Computed values

formula	system	theory	remark	core-level Hf 4f7/2 binding energy (from the vacuum level of the adsorbate-free surface, calibrated to one measured line) [eV]
(-111)-oriented monoclinic HfO2 after surface hydroxylation (2.3 × 10¹⁴ terminal and 2.3 × 10¹⁴ bridging OH groups/cm²)	surface Hf atom (bonded to 6 O, and to Cl of the adsorbate; 1.8 Å below the adsorbate-free surface's top heavy atom; one of 3 alike) beside the adsorbed product of the step O-H* + MoCl5 → O-MoCl4* + HCl, at a coverage of 0.76/nm²	HSE06 ΔSCF on r²SCAN+rVV10 geometries	its lab check passed, but had no case like this; its calibration, in a metal, may not carry over; the product may have lower forms; less sure for a transition metal in a compound	21.61